We ran TM on Rb$_2$LiRhBr$_6$(10$\bar{1}$0) in #164 (12.6 Å thick film) and found that its VBM depth below vacuum is 5.30 eV.
We ran DFT-PBEsol on the (001) surface of Sr2La2O5 in Cmce (13.6 Å film) and found that its VBM depth below vacuum is 3.99 eV.
We ran r2SCAN+rVV10 on Ag$_2$Cu$_3$F$_8$(110) in #12 (10.2 Å thick film) and found that its VBM depth below vacuum is 6.72 eV.
We ran mTASK on YBiO$_4$(001) in #13 (10.9 Å thick film) and found that its VBM depth below vacuum is 7.43 eV.
We ran HLE17 on K$_2$CuCoH$_6$(11$\bar{2}$0) in #164 (5.6 Å thick film) and found that its VBM depth below vacuum is 4.34 eV.
We ran DFT (LDA) on KCO$_2$H(100) in #63 (5.8 Å thick film) and found that its VBM depth below vacuum is 6.70 eV.
When an atomically thin sheet of HgHI in #1 (number of layers: 2) is calculated with rev-vdW-DF2, the VBM depth below vacuum is 6.24 eV.
When a (110) film of Cs2TlVF6 (about 13 Å thick, with Cl for the outermost F) is calculated with DFT-r2SCAN, the VBM depth below vacuum is 5.06 eV.